First-principles data

According to DFT-r2SCAN, polar orthorhombic (Pca21) ZrO2 with Sc on 12.5% of the cation sites and compensating vacancies on 3.12% of the O sites ((001) film at +2% biaxial strain, one quasi-random Zr28Sc4O62 cell, uniform polarization reversal with oxygen crossing the cation planes, through Pbcm) (remark: not checked against measurements; the polar phase is strongly distorted) has a ΔE_sw (switching barrier) of 181.8 meV per formula unit, an energy difference between the reversed and initial states at fixed dopant positions of 10.2 meV per formula unit and a spontaneous polarisation along c, taken as half the switched charge of 80.3 μC cm⁻².
At the HSE06 on r2SCAN+rVV10 geometries level, polar orthorhombic (Pca21) ZrO2 with Y on 12.5% of the cation sites and W on 6.25% of the cation sites (stress-free, one quasi-random Zr26Y4W2O64 cell, lowest unconstrained path found for polarization reversal in 32 formula units) (remark: not checked against measurements; the path passes a structure below both polar states) shows a ΔE_sw (switching barrier) of 5.0 meV per formula unit.
According to DFT (LDA), Hf₀.₅Zr₀.₅O₂, polar orthorhombic Pca21 structure, O sublattice 3.12% vacant with no charge compensation (Hf₁₆Zr₁₆O₆₂ SQS (one configuration), (001) film strained biaxially by -2%, collective polarization reversal, o-t-o path) (remark: not checked against measurements) has a ΔE_sw (switching barrier) of 57.6 meV per formula unit, an energy difference between the reversed and initial states at fixed dopant positions of 0.6 meV per formula unit and a spontaneous polarisation along c, taken as half the switched charge of 63.7 μC cm⁻².
At the DFT-PBEsol level, polar orthorhombic (Pca21) Hf0.5Zr0.5O2 with Be on 3.12% of the cation sites and compensating vacancies on 1.56% of the O sites ((111) film at +2% biaxial strain, one quasi-random Zr16Hf15BeO63 cell, uniform polarization reversal with the polar and spacer layers swapping roles) (remark: not checked against measurements; another path to the same state is lower) shows a ΔE_sw (switching barrier) of 67.1 meV per formula unit.
At the DFT-PBEsol level, wurtzite AlN co-doped with Ga (12.5% of cation sites) and Lu (12.5% of cation sites) (unstressed, one Al₃₆Ga₆Lu₆N₄₈ SQS, uniform polarity inversion across the flat-layer hexagonal state) (remark: not checked against measurements) shows a ΔE_sw (switching barrier) of 193.3 meV per formula unit, an energy difference between the reversed and initial states at fixed dopant positions of -1.2 meV per formula unit and a spontaneous polarisation along c, taken as half the switched charge of 125.7 μC cm⁻².
At the HSE06 on r2SCAN+rVV10 geometries level, wurtzite GaN co-doped with Be (16.7% of cation sites) and Hf (16.7% of cation sites) (unstressed, one Ga₃₂Be₈Hf₈N₄₈ SQS, uniform polarity inversion across the flat-layer hexagonal state) (remark: not checked against measurements) shows a ΔE_sw (switching barrier) of 292.3 meV per formula unit.
According to r2SCAN+rVV10, wurtzite GaN co-doped with Sr (4.17% of cation sites) and Hf (4.17% of cation sites) (zero external stress, single Ga₄₄Sr₂Hf₂N₄₈ SQS cell, lowest-lying free (unconstrained) switching path found, 48-f.u. cell) (remark: not checked against measurements) has a ΔE_sw (switching barrier) of 103.2 meV per formula unit.
At the r2SCAN+rVV10 level, neodymium-doped ZrO₂ in the polar Pca2_1 phase, Nd on 6.25% of cation sites with compensating V_O on 1.56% of O sites (Zr₃₀Nd₂O₆₃ SQS (one configuration), (001) film strained biaxially by -2%, collective polarization reversal, o-t-o path) (remark: not checked against measurements) shows a ΔE_sw (switching barrier) of 41.1 meV per formula unit, an energy difference between the reversed and initial states at fixed dopant positions of 34.6 meV per formula unit and a spontaneous polarisation along c, taken as half the switched charge of 51.1 μC cm⁻².